Calculations on a Zn atom (bonded to 4 O; 3.26 Å from the defect) at an O vacancy holding two H (charge +2; as one H on metal and a hydroxyl; the missing O was bonded to 1 In and 2 Ga; nearest metals Ga at 1.9 Å, Ga at 2.1 Å, In at 2.3 Å, Zn at 2.9 Å and Zn at 3.1 Å) in InGaZnO₄ in the amorphous phase with LAK on r²SCAN geometries (remark: such values missed their lab check; a learned potential made the glass; includes a lasting rearrangement of the glass) yield a C_Q (e²qQ/h) of ⁶⁷Zn of 23.7 MHz.
Calculations on a C atom (in C2H5S; bonded to 3 H and C) of the adsorbed product of the step OH* + EtSH → SEt* + H2O on SiO₂ (amorphous, 4.1 surface OH per nm²) (at a coverage of 0.69/nm²) with r²SCAN+rVV10 (remark: one small patch, and a learned potential made the glass; the surface is metastable, as it has a lower form; the product may have lower forms) yield a d_C-H of 1.09 Å, a d(C–C) of 1.52 Å and a vertical distance above the highest heavy atom of the adsorbate-free surface of 1.0 Å.
Calculations on adsorbed CO₂ on clean CoSi₂(111) with a Si–Co–Si triple layer as the outermost layer (molecular adsorption, coverage 0.91 nm⁻²) with r²SCAN+rVV10 in VASP (remark: not checked against measurements) yield a ΔE_ads (negative means binding) of -0.96 eV.
Calculations on the reaction CO2* → CO* + O* on Ni/Si-terminated NiSi(111) with rev-vdW-DF2 yield an O-C separation at the saddle point for the dissociating bond of 1.87 Å, an absolute value of the transition-state imaginary frequency, frozen slab of 296 cm-1, a net charge on the adsorbate at the saddle point (Bader partitioning) of -1.35 e and a zero-point energy correction to the forward activation energy of -0.05 eV.
Calculations on Sn on Hf's site in monoclinic HfO2 (P21/c) (charge -2) with r2SCAN yield an atoms-in-molecules (AIM) charge of one oxygen atom 2.1 Å from the defect's center of -1.30 e, an atoms-in-molecules (AIM) charge of one oxygen atom 2.2 Å from the defect's center of -1.29 e, an atoms-in-molecules (AIM) charge of one oxygen atom 2.3 Å from the defect's center of -1.30 e, an average Bader charge of 2 O atoms 2.5 Å from the defect center of -1.33 e, an average Bader charge of 2 O atoms 2.6 Å from the defect center of -1.34 e and an atoms-in-molecules (AIM) charge of one hafnium atom 3.3 Å from the defect's center of 2.62 e.
With r²SCAN+rVV10, we obtain for one H2O molecule in hydrogenated amorphous silicon, with 10% H (modelled as H12Si108) (at one cell's lowest site, centred 2.81 Å from the nearest atom of the undisturbed glass, closest contact H to Si 2.52 Å, at rest) (remark: a learned potential made the glass; for the intact gas, which may also react with the glass) an ω_harm of the guest (7th highest mode, fixed host) of 190 cm-1, an ω_harm of the guest (8th highest mode, fixed host) of 130 cm-1 and an ω_harm of the guest (9th highest mode, fixed host) of 100 cm-1.
Calculations on P substituting for Ga (P_Ga) in monoclinic Ga₂O₃ (tetrahedrally coordinated Ga site, charge state +2, free-carrier scattering neglected, defect concentration 1 × 10²⁰ cm⁻³, directionally averaged) with HSE06 (partly with r²SCAN force constants) + T-matrix and Boltzmann transport (remark: the same calculation in r2SCAN missed its lab check on dopants that give free carriers; the defect's scattering is probably a little low) yield a phonon heat conductivity at a temperature of 200 K of 20.8 W/mK, a phonon heat conductivity at a temperature of 400 K of 10.3 W/mK and a phonon heat conductivity at a temperature of 600 K of 6.96 W/mK.
With PBE0-D3(BJ), we obtain for the gas-phase reaction GaF2(OH) → GaF(OH) + F (remark: not checked against measurements) a bond strength as the dissociation enthalpy at T = 298 K of 493.3 kJ/mol and an entropy change of the reaction at 298 K and 1 bar of 136 J/(mol K).
Calculations on the reaction AlBr2* → AlBr* + Br* on Al/Sc-terminated Al3Sc(111) with rev-vdW-DF2 (remark: this method puts whole depositions too far uphill) yield a ΔE_rxn (species adsorbed separately) of -0.15 eV.
With optB88-vdW//r²SCAN+rVV10, we obtain for the reaction [C6H5N]H* + AlEt3 → [C6H5N]AlEt2* + C2H6 (AlEt3 = triethylaluminium) at a full inhibitor layer of aniline (bound by aniline → C6H6N* + ½ H2; 1.9 per nm²) on bare Ru(0001) (1.57 nm² cell) (remark: not checked against measurements; a higher saddle may lie on the way) an energy of the transition state with respect to the separated reactants of -0.69 eV and an activation energy from the adsorbed state of 1.10 eV.
Calculations on Ta(CH₃C(CH₂)CH₃)Cl₄* dissociation to TaCl₄* and CH₃C(CH₂)CH₃* on Al-terminated Al₃Ta(110) with RPBE//rev-vdW-DF2 yield an activation energy (E_a) relative to the adsorbed reactant state of 0.49 eV.
With r²SCAN+rVV10, we obtain for initially bare bixbyite Y2O3(111), after adsorbing 6.2 HCl per nm² (1.94 nm² cell) (remark: a rebuilt layer, which a real surface needn't reach; from a provisional projection) an arithmetic mean of the H-O ICOHP over added H atoms bonded to 1 O of -9.13 eV and an avg. H-O bond order from ICOBI, added H on 1 O of 0.76.
With r²SCAN on r²SCAN+rVV10 geometries, we obtain for intact adsorbed iPrOH on Al₂O₃ (amorphous, 7.2 surface OH per nm²) (at a coverage of 0.90/nm²) (remark: one small patch, and a learned potential made the glass; the surface is metastable, as it has a lower form) an E_vac(with adsorbate) − E_vac(without adsorbate) of -0.75 eV.
Calculations on one Mo adatom on H/Si(100)-(2×1) with H–Si–Si–H dimers with HSE06//r²SCAN+rVV10 (remark: the same calculation in r2SCAN+rVV10 missed its lab check on barriers; the adatom is metastable, as it's lower once it enters or rearranges the surface; it may sink or react before it hops; it lies within the top layers, so is no ordinary adatom; it has partly or wholly broken a bond of the surface; assumes that the spin changes freely along the path) yield a hopping barrier in the direction with the second-lowest diffusion barrier of 1.117 eV.
With HSE06 on r²SCAN+rVV10 geometries, we obtain for wurtzite GaN with Y on 16.7% of the cation sites ((0001) film at +2% biaxial strain, one quasi-random Ga40Y8N48 cell, lowest unconstrained path found for polarization reversal in 48 formula units) a computed band-gap energy (at the transition state) of 2.69 eV.
With ωB97M-V//ωB97X-D3(BJ), we obtain for gaseous SnMe3Cl (name: chlorotrimethyltin) a C 2p character of the orbital vacated on vertical ionization of 52 %, a Cl 3p character of the orbital vacated on vertical ionization of 30 %, a Sn 5p character of the orbital vacated on vertical ionization of 8 %, a H 1s character of the orbital vacated on vertical ionization of 4 % and a r.m.s. radius of the orbital that loses an electron on vertical ionisation of 2.2 Å.